Relaxed structures from a DFT study of these cases:
- Ti on Si's site with added H near the interface of HfO2/SiO2 on Si0.75Ge0.25(001) strained to Si
- Ti on Si's site near the interface of HfO2/SiO2 on Si0.75Ge0.25(001) strained to Si

They can include metastable forms and reference structures, such as a clean host or a free molecule. Learned potentials proposed many of the starting structures, and made any amorphous part.

A periodic cell (Ge22H5Hf33O130Si99Ti, charge -4, net moment 1 μB), relaxed in r2SCAN:
290
Lattice="10.8885 0 0 0 10.8885 0 1.0626 -0.3853 38.1647" pbc="T T T"
O 2.838 2.79 0.055
O 8.308 8.15 0.102
Si 4.041 3.889 0.235
Si 9.471 9.289 0.21
Si 1.599 1.769 0.345
Si 2 7.087 0.309
Si 4.073 9.409 0.301
Si 7.2 7.004 0.418
Si 7.499 1.825 0.508
Si 9.135 3.581 0.509
Si 0.242 8.161 1.501
Ge 2.829 0.079 1.555
Si 8.518 0.074 1.632
Si 5.672 2.806 1.6
Si 3.069 5.533 1.643
Ge 5.59 8.202 1.647
Ge 8.298 5.411 1.74
Ge 0.07 2.772 1.775
Si 4.299 1.411 2.94
Ge 1.56 4.234 3.008
Si 9.808 6.813 2.967
Si 1.515 9.541 2.978
Ge 7.027 9.642 2.979
Si 6.902 4.113 3.135
Si 4.33 6.828 3.123
Si 9.763 1.308 3.179
Si 5.617 0.077 4.369
Si 8.333 2.728 4.403
Ge 2.938 2.76 4.366
Si 0.197 5.53 4.439
Si 2.907 8.221 4.368
Ge 8.406 8.181 4.354
Si 0.259 -0.024 4.469
Si 5.645 5.497 4.515
Si 1.587 1.388 5.804
Si 6.981 1.394 5.761
Si 4.265 4.127 5.8
Si 9.718 4.105 5.763
Si 1.569 6.871 5.762
Si 7.037 6.855 5.823
Si 9.748 9.539 5.783
Si 4.285 9.581 5.753
Ge 8.365 0.025 7.147
Si 11.082 2.75 7.144
Si 5.654 8.233 7.148
Si 2.976 0.072 7.162
Ge 5.617 2.737 7.164
Ge 2.906 5.504 7.175
Si 8.4 5.483 7.158
Ge 11.073 8.166 7.181
Si 9.733 1.403 8.544
Si 1.528 4.104 8.539
Si 4.331 6.862 8.536
Ge 1.582 9.593 8.544
Si 4.282 1.393 8.606
Ge 6.994 4.162 8.558
Si 9.714 6.803 8.592
Si 6.992 9.572 8.566
Si 11.065 0.035 9.92
Si 2.977 2.867 9.908
Si 5.56 5.461 9.948
Si 11.091 5.452 9.948
Si 8.341 8.184 9.928
Si 5.719 0.083 9.96
Ge 8.305 2.683 9.971
Ge 2.968 8.195 9.967
Si 1.608 1.421 11.142
Si 9.695 4.095 11.268
Si 1.594 6.778 11.336
Si 6.954 6.825 11.27
Si 9.765 9.478 11.318
Si 4.388 9.594 11.287
Si 4.473 3.965 11.388
Si 6.919 1.426 11.48
Ge 11.062 2.656 12.547
Si 8.379 -0.07 12.628
Ge 3.034 0.159 12.555
Si 3.066 5.445 12.585
Ge 8.337 5.481 12.661
Si 11.137 8.145 12.703
Ge 5.679 8.202 12.758
H 6.119 3.217 13.665
Ge 1.639 4.051 13.848
Si 1.682 9.6 13.863
Si 9.761 1.264 14.034
Ti 6.954 1.505 14.035
Si 9.745 6.817 14.087
Si 4.212 6.852 14.143
Si 4.393 1.333 14.156
Si 7.113 4.22 14.295
Ge 7.043 9.556 14.367
Si 2.666 2.443 15.223
Si 10.997 5.187 15.205
Si 0.549 0.155 15.288
Si 8.797 2.979 15.332
Si 3.231 8.671 15.339
Si 5.837 5.808 15.466
Si 4.965 10.342 15.457
Si 8.254 7.857 15.621
O 1.506 1.4 15.755
O 9.979 4.015 15.84
O 7.001 6.861 15.942
H 0.849 5.832 16.315
O 3.05 3.286 16.578
O 8.204 2.177 16.66
O 11.194 10.219 16.707
O 2.432 8.553 16.822
O 5.116 5.417 16.89
H 5.27 10.63 16.895
O 8.917 8.075 17.128
Si 1.274 9.326 17.667
Si 2.592 3.351 18.114
O 6.463 3.514 18.053
Si 7.857 2.694 18.154
O 10.043 5.893 18.157
O 1.071 3.948 18.265
Si 5.308 4.629 18.269
Si 9.788 7.483 18.359
O 11.211 8.246 18.422
O 2.691 1.876 18.749
O 9.215 3.455 18.66
O 3.825 4.191 18.795
Si 10.5 4.471 18.804
O 1.987 10.231 18.817
O 7.459 1.467 19.11
O 5.945 5.539 19.455
Si 2.082 0.716 19.674
O 8.994 7.697 19.793
O 0.577 1.226 20.046
O 6.674 10.025 20.116
Si 7.548 0.495 20.387
O 10.705 4.717 20.381
O 9.146 0.199 20.551
O 2.936 0.534 21.029
Si 6.378 5.144 20.966
Si 10.389 0.984 21.199
O 7.816 4.475 21.234
Si 9.188 7.944 21.386
Hf 5.993 8.76 21.454
O 5.275 4.112 21.594
O 6.381 6.614 21.673
O 7.119 1.15 21.788
O 10.363 8.897 21.754
O 3.244 5.697 21.851
O 10.02 2.37 22.032
Hf 9.703 4.415 21.987
O 4.138 8.174 21.982
O 9.304 6.532 22.235
O 7.85 8.53 22.205
O 2.83 3.102 22.306
O 1.55 7.655 22.308
Si 3.886 4.304 22.366
O 11.017 0.23 22.491
Si 3.016 7.142 22.522
O 5.407 10.218 22.709
Hf 3.154 1.011 22.949
O 11.266 4.768 23.292
Hf 0.699 9.2 23.283
O 2.591 9.917 23.436
Hf 7.57 6.601 23.5
O 4.939 1.915 23.631
Hf 6.604 0.8 23.683
O 1.56 1.768 23.882
O 3.856 4.506 24.034
O 6.444 4.976 23.985
Hf 10.421 1.497 24.117
O 8.837 4.834 24.108
O 8.406 1.959 24.155
O 3.354 7.157 24.184
O 5.87 7.587 24.186
Hf 1.823 3.774 24.335
Hf 4.439 9.171 24.285
O 11.448 7.809 24.813
Hf 10.418 6.002 24.876
O 8.732 7.434 24.922
O 10.649 10.569 24.899
O 6.232 10.107 25.028
O 3.747 0.309 25.194
Hf 7.469 3.569 25.17
Hf 5.021 5.908 25.151
O 10.97 3.033 25.414
O 6.522 1.682 25.642
O 1.373 5.463 25.588
Hf 4.474 2.257 25.741
O 2.644 3.028 26.093
O 5.566 4.022 26.133
O 3.663 8.717 26.141
Hf 2.12 7.299 26.181
O 6.693 6.276 26.46
O 3.734 6.009 26.674
O 8.574 9.769 26.686
O 9.818 5.978 26.757
Hf 6.611 -0.265 26.94
Hf 8.306 7.634 26.929
O 1.277 9.106 27.042
Hf 10.482 10.383 26.951
O 1.487 0.755 27.062
O 7.978 3.749 27.053
Hf 3.105 10.461 27.064
O 9.928 1.428 27.199
Hf 0.932 2.673 27.322
O 4.624 1.122 27.498
O 6.642 8.7 27.748
Hf 6.505 4.955 28.039
O 1.903 6.875 28.234
O 9.988 7.948 28.154
O 7.218 1.146 28.328
O 10.361 3.889 28.369
Hf 8.837 2.466 28.504
O 2.208 3.789 28.507
O 4.872 3.799 28.692
Hf 3.382 5.46 28.664
O 8.04 6.156 28.704
Hf 9.968 5.843 28.871
O 5.202 6.442 28.994
O 10.595 10.324 29.048
Hf 0.832 8.515 29.132
O 2.749 9.712 29.05
Hf 5.546 1.939 29.287
O 0.9 1.863 29.542
O 7.273 3.475 29.54
Hf 5.746 8.37 29.5
O 5.38 10.51 29.753
O 3.714 1.53 30.078
O 11.037 6.944 30.277
O 9.235 1.867 30.417
Hf 2.33 2.975 30.371
O 7.335 8.214 30.535
O 2.869 5.134 30.555
Hf 10.869 0.486 30.741
Hf 3.596 10.383 30.674
O 9.516 4.65 30.912
O 4.405 8.51 31.067
O 0.891 9.365 31.059
O 5.825 2.533 31.386
Hf 7.893 3.245 31.518
O 1.927 0.857 31.77
O 1.033 3.69 31.835
Si 10.548 4.498 32.131
Si 7.674 8.419 32.093
O 3.477 3.393 32.244
O 7.06 4.942 32.224
Hf 11.13 7.87 32.288
O 9.852 0.109 32.447
O 2.367 7.222 32.417
O 9.138 7.864 32.361
O 7.429 9.969 32.471
Hf 2.482 5.192 32.618
Si 4.817 2.616 32.664
O 7.777 1.723 32.783
O 11.204 5.817 32.788
O 6.479 7.603 32.931
O 3.197 9.848 32.878
O 4.247 1.131 33.042
Si 8.376 0.264 33.08
O 4.708 5.951 33.093
Hf 4.035 7.961 33.101
Si 2.734 0.486 33.152
O 9.743 3.585 33.24
Si 6.357 5.945 33.243
O 5.424 3.331 34.004
O 11.168 8.727 34.084
O 1.91 0.794 34.469
O 2.428 5.202 34.583
O 8.227 0.077 34.703
O 7.169 5.837 34.657
Si 9.96 3.438 34.897
O 3.4 7.618 34.97
O 11.49 2.891 35.226
O 8.767 2.507 35.428
O 9.615 4.918 35.436
O 9.238 7.471 35.389
O 3.467 2.559 35.476
Si 5.094 2.816 35.535
Si 10.737 8.144 35.519
Si 1.941 1.969 35.598
Si 8.465 6.066 35.626
Si 2.427 6.457 35.602
Si 7.78 1.244 35.73
O 6.168 1.577 35.667
O 11.8 6.976 35.865
O 5.43 3.813 36.779
O 10.804 9.216 36.765
O 1.856 1.27 37.051
O 2.831 5.89 37.071
O 7.845 6.001 37.12
O 8.1 0.771 37.227
H 5.788 9.595 37.255
H 10.694 3.637 37.354
O 4.023 7.93 37.966

A periodic cell (Ge22H5Hf33O130Si99Ti, charge -4, net moment 1 μB), relaxed in r2SCAN:
290
Lattice="10.8885 0 0 0 10.8885 0 1.0626 -0.3853 38.1647" pbc="T T T"
O 2.826 2.784 0.043
O 8.3 8.143 0.09
Si 4.029 3.884 0.228
Si 9.461 9.285 0.204
Si 1.587 1.764 0.338
Si 1.989 7.085 0.307
Si 4.063 9.404 0.298
Si 7.191 7 0.412
Si 7.488 1.822 0.504
Si 9.123 3.574 0.505
Ge 2.818 0.074 1.549
Si 0.231 8.158 1.495
Si 8.506 0.069 1.623
Si 5.659 2.8 1.592
Si 3.059 5.527 1.635
Ge 5.58 8.196 1.642
Ge 8.286 5.405 1.735
Ge 0.059 2.765 1.77
Si 4.287 1.406 2.935
Ge 1.551 4.228 3
Si 9.798 6.806 2.959
Si 1.505 9.535 2.973
Ge 7.019 9.636 2.973
Si 6.888 4.105 3.128
Si 4.32 6.82 3.116
Si 9.751 1.3 3.172
Ge 8.397 8.174 4.346
Si 5.606 0.07 4.363
Si 8.321 2.72 4.392
Ge 2.924 2.753 4.361
Si 0.19 5.524 4.43
Si 2.896 8.213 4.36
Si 0.245 -0.033 4.461
Si 5.632 5.488 4.508
Si 9.708 4.099 5.749
Si 4.274 9.574 5.744
Si 1.568 1.38 5.798
Si 6.971 1.385 5.755
Si 4.25 4.121 5.795
Si 7.027 6.846 5.812
Si 1.56 6.864 5.759
Si 9.737 9.53 5.778
Ge 8.353 0.014 7.143
Si 2.959 0.062 7.149
Si 11.066 2.747 7.138
Si 8.399 5.48 7.146
Si 5.643 8.22 7.137
Ge 5.606 2.728 7.153
Ge 2.892 5.494 7.177
Ge 11.062 8.157 7.179
Si 9.724 1.393 8.54
Si 1.511 4.094 8.541
Ge 6.993 4.153 8.535
Si 4.325 6.851 8.534
Ge 1.577 9.582 8.541
Si 4.267 1.379 8.586
Si 9.711 6.79 8.595
Si 6.982 9.55 8.556
Si 11.074 0.041 9.916
Si 5.689 0.058 9.936
Si 2.965 2.85 9.896
Si 5.577 5.462 9.935
Si 8.332 8.168 9.926
Ge 8.303 2.689 9.961
Si 11.077 5.437 9.964
Ge 2.962 8.182 9.969
Si 1.61 1.415 11.161
Si 4.489 3.946 11.346
Si 9.676 4.092 11.301
Si 1.596 6.763 11.343
Si 6.969 6.8 11.287
Si 9.753 9.491 11.294
Si 4.378 9.583 11.294
Si 6.859 1.472 11.475
Ge 3.043 0.156 12.579
Ge 11.058 2.645 12.564
Si 3.089 5.429 12.602
Si 8.408 -0.109 12.736
H 7.767 2.587 12.745
Ge 8.3 5.443 12.729
Ge 5.663 8.169 12.747
Si 11.129 8.152 12.702
Ti 6.947 1.584 13.877
Ge 1.646 4.042 13.855
Si 1.67 9.606 13.881
Si 9.753 1.284 14.082
Si 9.748 6.807 14.08
Si 4.425 1.349 14.162
Si 6.969 4.082 14.218
Si 4.232 6.832 14.172
Ge 7.039 9.504 14.345
Si 2.693 2.453 15.235
Si 11.011 5.19 15.209
Si 0.554 0.171 15.324
Si 3.238 8.67 15.342
Si 8.746 3.06 15.354
Si 4.982 10.343 15.449
Si 5.881 5.757 15.469
Si 8.273 7.828 15.627
O 1.554 1.39 15.764
O 10.007 4.016 15.85
O 7.025 6.836 15.955
H 0.878 5.842 16.306
O 3.074 3.286 16.594
O 8.228 2.221 16.691
O 2.468 8.587 16.842
O 11.224 10.241 16.75
O 5.133 5.419 16.901
H 5.311 10.601 16.887
O 8.949 8.064 17.126
Si 1.306 9.341 17.704
Si 2.621 3.34 18.134
O 6.499 3.553 18.095
Si 7.88 2.714 18.184
O 10.08 5.882 18.155
O 1.098 3.934 18.287
Si 5.325 4.649 18.287
Si 9.82 7.471 18.357
O 11.239 8.242 18.43
O 9.243 3.453 18.715
O 2.726 1.865 18.765
O 3.847 4.192 18.814
Si 10.533 4.468 18.824
O 2.011 10.228 18.874
O 7.444 1.478 19.115
O 5.946 5.566 19.48
Si 2.13 0.723 19.727
O 9.009 7.665 19.787
O 0.626 1.245 20.093
O 6.705 10.007 20.093
Si 7.582 0.476 20.36
O 10.744 4.743 20.399
O 9.186 0.201 20.47
Si 6.396 5.155 20.981
O 2.974 0.561 21.084
Si 10.389 0.988 21.191
O 7.841 4.509 21.265
Si 9.223 7.936 21.372
Hf 6.024 8.754 21.44
O 5.298 4.121 21.615
O 6.389 6.625 21.693
O 10.414 8.885 21.69
O 7.196 1.102 21.787
O 3.284 5.714 21.871
O 10.007 2.375 22.02
Hf 9.747 4.423 22.002
O 4.159 8.195 22.047
O 7.886 8.532 22.191
O 2.844 3.124 22.322
O 9.346 6.545 22.261
O 1.562 7.647 22.314
Si 3.908 4.313 22.388
O 10.925 0.209 22.509
Si 3.027 7.149 22.542
O 5.474 10.194 22.708
Hf 3.167 1.079 23.035
O 11.294 4.75 23.329
Hf 0.698 9.203 23.264
O 2.57 9.922 23.436
Hf 7.594 6.609 23.496
O 5.05 1.937 23.593
Hf 6.641 0.794 23.667
O 1.475 1.775 23.846
O 6.462 4.997 24.002
Hf 10.388 1.502 24.113
O 8.39 1.999 24.149
O 3.891 4.52 24.059
O 8.849 4.85 24.13
O 3.351 7.172 24.215
O 5.884 7.593 24.199
Hf 4.433 9.177 24.244
Hf 1.874 3.709 24.387
O 11.455 7.802 24.802
Hf 10.45 5.99 24.886
O 8.724 7.451 24.944
O 10.603 10.569 24.909
O 3.698 0.358 25.128
O 6.169 10.124 25.054
Hf 7.469 3.584 25.172
Hf 5.035 5.929 25.156
O 10.953 3.037 25.45
O 1.379 5.47 25.644
O 6.548 1.662 25.679
Hf 4.451 2.28 25.655
O 5.581 4.045 26.148
O 2.635 3.01 26.193
Hf 2.139 7.32 26.166
O 3.684 8.791 26.16
O 6.673 6.311 26.495
O 3.753 6.045 26.689
O 8.536 9.793 26.681
O 9.782 6.006 26.769
Hf 6.714 -0.2 26.897
Hf 8.268 7.621 26.921
Hf 10.469 10.394 26.947
O 1.399 0.764 27.016
O 1.246 9.116 27.016
Hf 3.016 10.527 27
O 7.972 3.771 27.064
O 9.872 1.431 27.222
Hf 0.889 2.707 27.338
O 4.667 0.902 27.466
O 6.453 8.833 27.718
Hf 6.469 4.934 28.039
O 9.951 7.987 28.148
O 1.915 6.915 28.234
O 7.214 1.148 28.36
O 10.331 3.917 28.38
Hf 8.82 2.499 28.519
O 2.141 3.852 28.535
O 4.831 3.749 28.671
Hf 3.358 5.481 28.662
O 8.002 6.188 28.701
Hf 9.927 5.871 28.873
O 5.199 6.423 29.017
O 2.744 9.736 28.984
Hf 0.821 8.528 29.113
O 10.588 10.339 29.051
Hf 5.514 1.901 29.287
O 0.89 1.876 29.523
O 7.243 3.488 29.545
Hf 5.727 8.357 29.529
O 5.351 10.504 29.814
O 3.668 1.519 30.034
O 11.021 6.966 30.262
O 9.233 1.892 30.428
Hf 2.32 2.995 30.364
O 7.346 8.238 30.515
O 2.89 5.152 30.567
Hf 10.86 0.505 30.734
Hf 3.542 10.37 30.651
O 9.487 4.671 30.911
O 4.352 8.485 31.042
O 0.932 9.375 31.039
O 5.801 2.513 31.374
Hf 7.872 3.249 31.52
O 1.911 0.869 31.765
O 1.014 3.707 31.814
Si 10.528 4.513 32.122
Si 7.675 8.425 32.081
O 3.46 3.389 32.237
O 7.034 4.939 32.22
O 9.138 7.871 32.346
Hf 11.134 7.886 32.277
O 9.839 0.1 32.431
O 2.349 7.226 32.424
O 7.418 9.968 32.471
Hf 2.468 5.195 32.615
Si 4.8 2.612 32.659
O 7.766 1.722 32.776
O 11.19 5.83 32.776
O 6.471 7.603 32.9
O 3.18 9.849 32.865
O 4.231 1.13 33.043
Si 8.367 0.264 33.074
Si 2.72 0.488 33.145
O 4.694 5.96 33.096
Hf 4.017 7.965 33.102
O 9.731 3.593 33.232
Si 6.342 5.951 33.236
O 5.41 3.33 33.994
O 11.157 8.736 34.075
O 1.893 0.792 34.462
O 2.417 5.204 34.579
O 7.159 5.85 34.647
O 8.226 0.081 34.697
Si 9.949 3.443 34.89
O 3.386 7.621 34.966
O 11.479 2.892 35.216
O 8.755 2.512 35.418
O 9.604 4.924 35.426
O 9.226 7.477 35.377
O 3.455 2.556 35.465
Si 5.083 2.813 35.527
Si 10.725 8.149 35.51
Si 1.928 1.968 35.592
Si 8.455 6.072 35.618
Si 2.413 6.458 35.599
Si 7.771 1.246 35.724
O 6.159 1.575 35.653
O 11.786 6.978 35.849
O 5.418 3.808 36.771
O 10.794 9.216 36.759
O 1.843 1.268 37.044
O 2.814 5.891 37.066
O 7.833 6.002 37.111
O 8.09 0.772 37.219
H 10.681 3.632 37.349
H 5.779 9.591 37.252
O 4.015 7.924 37.958

A periodic cell (Ge22H5Hf33O130Si99Ti, charge -4, net moment 1 μB), relaxed in r2SCAN:
290
Lattice="10.8885 0 0 0 10.8885 0 1.0626 -0.3853 38.1647" pbc="T T T"
O 2.839 2.791 0.089
O 8.309 8.149 0.132
Si 4.045 3.888 0.24
Si 9.474 9.286 0.213
Si 2.003 7.078 0.307
Si 4.081 9.405 0.307
Si 1.599 1.765 0.351
Si 7.201 6.999 0.423
Si 7.503 1.811 0.508
Si 9.143 3.571 0.517
Si 0.244 8.152 1.501
Ge 2.831 0.072 1.556
Si 8.52 0.064 1.649
Si 5.675 2.792 1.603
Ge 8.298 5.4 1.744
Si 3.069 5.528 1.653
Ge 5.593 8.196 1.658
Ge 0.071 2.76 1.791
Si 4.304 1.395 2.942
Ge 1.563 4.225 3.018
Si 9.813 6.799 2.964
Si 1.518 9.53 2.975
Ge 7.029 9.63 2.995
Si 6.903 4.097 3.136
Si 4.333 6.822 3.131
Si 9.771 1.294 3.197
Si 5.61 0.063 4.375
Ge 2.942 2.742 4.365
Si 8.332 2.716 4.408
Si 0.194 5.52 4.44
Si 2.905 8.214 4.37
Ge 8.412 8.16 4.356
Si 5.644 5.479 4.506
Si 0.271 10.842 4.47
Si 1.599 1.367 5.805
Si 6.973 1.38 5.761
Si 4.261 4.12 5.794
Si 9.711 4.1 5.762
Si 7.041 6.82 5.816
Si 1.56 6.867 5.761
Si 9.756 9.519 5.781
Si 4.278 9.572 5.762
Ge 8.36 0.003 7.128
Ge 5.624 2.744 7.148
Si 11.073 2.719 7.106
Si 5.639 8.185 7.111
Si 2.973 0.058 7.18
Ge 2.899 5.493 7.162
Si 8.408 5.475 7.166
Ge 11.072 8.152 7.186
Si 9.75 1.37 8.511
Si 1.483 4.1 8.493
Si 4.319 6.845 8.529
Si 7.016 9.475 8.507
Si 4.326 1.379 8.579
Ge 7.009 4.133 8.554
Si 9.727 6.79 8.607
Ge 1.577 9.575 8.555
Si 2.902 2.861 9.84
Si 5.769 -0.032 9.872
Si 11.038 0.004 9.91
Ge 8.349 2.657 9.934
Si 5.591 5.473 9.913
Si 8.353 8.164 9.946
Si 11.091 5.433 9.953
Ge 2.976 8.19 9.971
Si 1.54 1.415 11.136
Si 4.344 4.095 11.326
Si 9.688 4.081 11.279
Si 1.572 6.788 11.334
Si 6.954 6.807 11.282
Si 4.411 9.569 11.314
Si 6.974 1.368 11.41
Si 9.683 9.54 11.357
Ti 4.511 1.577 11.464
Ge 2.848 0.031 12.613
Ge 11.064 2.667 12.569
Ge 8.292 5.422 12.68
Si 3.007 5.495 12.664
Si 11.05 8.123 12.671
Si 8.312 -0.016 12.777
Ge 5.693 8.176 12.775
H 6.145 3.169 13.678
Ge 1.619 4.046 13.892
Si 1.578 9.493 13.93
Si 4.372 1.354 14.03
Si 9.764 1.297 14.065
Si 9.707 6.78 14.072
Si 4.231 6.864 14.182
Si 7.065 4.151 14.319
Ge 7.035 9.538 14.362
Si 2.683 2.422 15.213
Si 10.968 5.19 15.229
Si 0.531 0.152 15.329
Si 8.784 2.956 15.383
Si 3.259 8.711 15.367
Si 4.999 10.403 15.365
Si 5.849 5.789 15.503
Si 8.259 7.84 15.628
O 1.545 1.359 15.751
O 9.936 4.045 15.862
O 7.009 6.848 15.965
H 0.834 5.865 16.31
O 3.084 3.237 16.574
O 8.254 2.142 16.705
H 5.229 -0.095 16.79
O 2.48 8.618 16.85
O 11.204 10.228 16.751
O 5.099 5.432 16.911
O 8.961 8.051 17.108
Si 1.295 9.339 17.718
O 6.515 3.554 17.991
Si 2.617 3.313 18.118
Si 7.878 2.692 18.182
O 1.097 3.927 18.245
O 10.072 5.867 18.151
Si 5.33 4.622 18.282
Si 9.816 7.455 18.36
O 11.244 8.213 18.407
O 2.705 1.84 18.746
O 9.244 3.437 18.688
O 3.854 4.151 18.791
Si 10.533 4.452 18.824
O 1.984 10.223 18.884
O 7.4 1.507 19.149
O 5.962 5.524 19.466
Si 2.116 0.718 19.741
O 9.007 7.674 19.774
O 0.622 1.248 20.108
O 6.694 10.012 20.097
O 9.183 0.214 20.437
Si 7.572 0.477 20.38
O 10.755 4.715 20.389
Si 6.409 5.145 20.983
O 2.984 0.55 21.074
Si 10.374 0.986 21.201
O 7.85 4.483 21.233
Si 9.227 7.937 21.369
Hf 6.024 8.764 21.467
O 5.307 4.114 21.607
O 6.412 6.623 21.669
O 10.432 8.871 21.673
O 7.218 1.081 21.817
O 3.289 5.697 21.863
O 9.999 2.372 22.021
Hf 9.743 4.413 22.006
O 4.162 8.18 21.995
O 9.337 6.534 22.231
O 7.899 8.54 22.19
O 2.858 3.11 22.307
O 1.575 7.642 22.31
Si 3.919 4.301 22.388
O 10.896 0.194 22.512
Si 3.041 7.139 22.529
O 5.445 10.211 22.717
Hf 3.186 1.06 23.027
O 11.297 4.749 23.305
Hf 0.71 9.196 23.267
O 2.584 9.92 23.433
Hf 7.603 6.61 23.501
O 5.042 1.928 23.581
Hf 6.647 0.784 23.707
O 1.492 1.761 23.824
O 6.467 4.996 23.99
Hf 10.401 1.486 24.138
O 3.898 4.501 24.056
O 8.858 4.839 24.107
O 8.405 1.982 24.17
O 3.375 7.159 24.191
O 5.893 7.599 24.172
Hf 4.441 9.172 24.264
Hf 1.863 3.715 24.365
O 11.462 7.805 24.8
Hf 10.453 5.988 24.88
O 8.751 7.441 24.925
O 10.655 10.562 24.92
O 6.216 10.106 25.047
O 3.745 0.339 25.153
Hf 7.472 3.577 25.175
Hf 5.042 5.929 25.156
O 10.974 3.028 25.438
O 1.396 5.467 25.601
O 6.519 1.688 25.656
Hf 4.454 2.311 25.65
O 5.581 4.05 26.14
O 3.662 8.745 26.127
O 2.633 3.042 26.162
Hf 2.129 7.309 26.179
O 6.701 6.303 26.467
O 3.756 6.037 26.686
O 8.561 9.783 26.689
O 9.832 5.989 26.762
Hf 8.308 7.657 26.925
Hf 6.573 -0.24 26.951
O 1.273 9.109 27.042
Hf 10.471 10.379 26.958
Hf 3.11 10.49 27.043
O 1.479 0.76 27.071
O 7.984 3.763 27.057
O 9.919 1.427 27.215
Hf 0.925 2.679 27.341
O 4.627 1.136 27.473
O 6.633 8.716 27.753
Hf 6.503 4.97 28.034
O 9.991 7.972 28.15
O 1.903 6.884 28.239
O 7.212 1.152 28.349
O 10.349 3.896 28.388
Hf 8.825 2.473 28.503
O 2.181 3.821 28.544
O 4.86 3.817 28.689
Hf 3.382 5.471 28.665
O 8.044 6.169 28.705
Hf 9.969 5.856 28.86
O 5.206 6.451 29.006
O 2.753 9.723 29.031
Hf 0.84 8.527 29.126
O 10.597 10.332 29.064
Hf 5.523 1.952 29.256
O 7.262 3.49 29.538
Hf 5.75 8.376 29.501
O 0.904 1.871 29.558
O 5.364 10.509 29.739
O 3.71 1.536 30.084
O 11.032 6.963 30.282
O 9.231 1.878 30.424
Hf 2.333 2.987 30.383
O 7.339 8.226 30.542
O 2.894 5.154 30.574
Hf 10.868 0.498 30.742
Hf 3.583 10.384 30.662
O 9.506 4.656 30.934
O 4.402 8.517 31.075
O 0.922 9.377 31.061
O 5.82 2.543 31.388
Hf 7.883 3.252 31.506
O 1.932 0.87 31.784
O 1.035 3.711 31.84
Si 10.546 4.511 32.143
Si 7.677 8.436 32.097
O 7.063 4.949 32.236
O 3.475 3.401 32.264
Hf 11.135 7.883 32.277
O 2.367 7.236 32.43
O 9.143 7.89 32.375
O 9.853 0.113 32.454
O 7.423 9.985 32.477
Hf 2.481 5.205 32.615
Si 4.82 2.626 32.668
O 7.782 1.742 32.797
O 11.202 5.833 32.796
O 6.487 7.615 32.94
O 3.207 9.859 32.892
Si 8.377 0.278 33.078
O 4.255 1.146 33.069
O 4.714 5.963 33.107
Hf 4.039 7.974 33.099
Si 2.744 0.496 33.158
Si 6.362 5.957 33.247
O 9.763 3.594 33.266
O 5.429 3.339 34.014
O 11.179 8.728 34.093
O 1.92 0.802 34.481
O 2.428 5.207 34.589
O 8.233 0.085 34.706
O 7.177 5.846 34.665
Si 9.973 3.446 34.91
O 3.408 7.627 34.982
O 11.5 2.898 35.256
O 9.248 7.474 35.41
O 8.784 2.512 35.455
O 3.477 2.563 35.506
Si 5.103 2.821 35.538
O 9.622 4.92 35.466
Si 10.749 8.145 35.521
Si 1.951 1.974 35.606
Si 8.471 6.069 35.63
Si 2.436 6.463 35.6
Si 7.792 1.249 35.731
O 6.181 1.588 35.688
O 11.813 6.987 35.893
O 5.434 3.814 36.794
O 10.801 9.218 36.776
O 1.861 1.27 37.064
O 2.844 5.885 37.072
O 7.843 6.006 37.128
O 8.112 0.763 37.23
H 5.8 9.588 37.264
H 10.715 3.627 37.37
O 4.031 7.924 37.986
